1. AlH3Br(a) → AlH2Br(a) + H(a) on the Mo(110) facet: harmonic transition-state theory on RPBE//rev-vdW-DF2 (remark: a bond is so stretched that an adsorbate may be little more than its pieces) decadic logarithm of the forward rate coefficient in s⁻¹ at 200 °C 12.4, decadic logarithm of the forward rate coefficient in s⁻¹ at 300 °C 12.5, decadic logarithm of the forward rate coefficient in s⁻¹ at 400 °C 12.6
2. reaction Al(N(CH3)2)2* → Al(N(CH3)2)* + N(CH3)2* on Al-terminated θ-CuAl2(001): harmonic transition-state theory on RPBE//rev-vdW-DF2 (remark: the surface itself rearranges) decadic logarithm of the forward rate coefficient in s⁻¹ at 200 °C 4.5, decadic logarithm of the forward rate coefficient in s⁻¹ at 300 °C 6.1, decadic logarithm of the forward rate coefficient in s⁻¹ at 400 °C 7.2, log10 of the reverse reaction rate per site in s⁻¹ at unit coverages and 300 °C 7.8
3. the reaction Si2H6* + Br* → SiH3SiH2* + HBr* on Si-terminated ZrSi2(021) (axes c < a < b): harmonic transition-state theory on r²SCAN+rVV10//rev-vdW-DF2 (remark: the same calculation in rev-vdW-DF2 missed its lab check on barriers; a pose with a barely broken bond is lower; probably too high; only an estimate, as no saddle converged) log₁₀(k_1/s⁻¹), forward step, per site with θ = 1 for each adsorbed reactant, T = 200 °C 3.2, log₁₀(k_1/s⁻¹), forward step, per site with θ = 1 for each adsorbed reactant, T = 300 °C 5.1, log₁₀(k_1/s⁻¹), forward step, per site with θ = 1 for each adsorbed reactant, T = 400 °C 6.4
4. the reaction CH3CH2OH* → CH3CH2O* + H* on Cu(111): harmonic transition-state theory on optB88-vdW//rev-vdW-DF2 (remark: the same calculation in rev-vdW-DF2 missed its lab check on barriers) decadic logarithm of the forward rate coefficient in s⁻¹ at 200 °C 2.3, decadic logarithm of the forward rate coefficient in s⁻¹ at 300 °C 4.2, decadic logarithm of the forward rate coefficient in s⁻¹ at 400 °C 5.5, log10 of the reverse reaction rate per site in s⁻¹ at unit coverages and 300 °C 3.6, log10 of the reactive sticking coefficient at 300 °C -7.3
5. conversion of adsorbed CH3OH and adsorbed fluorine into adsorbed CH3O and adsorbed HF on Ru(0001): harmonic transition-state theory on optB88-vdW//rev-vdW-DF2 (remark: the same calculation in rev-vdW-DF2 missed its lab check on barriers; a lower minimum lies just before the saddle) log₁₀(k_1/s⁻¹), forward step, per site with θ = 1 for each adsorbed reactant, T = 200 °C 11.1, log₁₀(k_1/s⁻¹), forward step, per site with θ = 1 for each adsorbed reactant, T = 300 °C 11.5, log₁₀(k_1/s⁻¹), forward step, per site with θ = 1 for each adsorbed reactant, T = 400 °C 11.7
6. CHNH2(a) → CNH2(a) + H(a) on the Rh(111) facet: harmonic transition-state theory on r²SCAN+rVV10//rev-vdW-DF2 (remark: the same calculation in rev-vdW-DF2 missed its lab check on barriers; the slab's lower magnetic state isn't used) decadic logarithm of the forward rate coefficient in s⁻¹ at 200 °C 10.4, decadic logarithm of the forward rate coefficient in s⁻¹ at 300 °C 11.1, decadic logarithm of the forward rate coefficient in s⁻¹ at 400 °C 11.6, log10 of the reverse reaction rate per site in s⁻¹ at unit coverages and 300 °C 3.7
7. decomposition of surface-bound CH to atomic C and H on the aluminum-terminated (110) facet of Al3Ti: harmonic transition-state theory on rev-vdW-DF2 (remark: this method missed its lab check on barriers) decadic logarithm of the forward rate coefficient in s⁻¹ at 200 °C 1.5, decadic logarithm of the forward rate coefficient in s⁻¹ at 300 °C 3.6, decadic logarithm of the forward rate coefficient in s⁻¹ at 400 °C 5.0, log10 of the reverse reaction rate per site in s⁻¹ at unit coverages and 300 °C 9.7
8. elementary step cyclo[CH(SiH3)CHCHCHCH]* → C5H5* + SiH3* on C49-TiSi2(021) (Si termination, cell axes a < c < b): harmonic transition-state theory on rev-vdW-DF2 (remark: this method missed its lab check on barriers; the barrier may be too low, as DFT didn't follow the whole path) decadic logarithm of the forward rate coefficient in s⁻¹ at 200 °C 2.8, decadic logarithm of the forward rate coefficient in s⁻¹ at 300 °C 4.8, decadic logarithm of the forward rate coefficient in s⁻¹ at 400 °C 6.2, log10 of the reverse reaction rate per site in s⁻¹ at unit coverages and 300 °C 3.1, log10 of the reactive sticking coefficient at 300 °C -0.7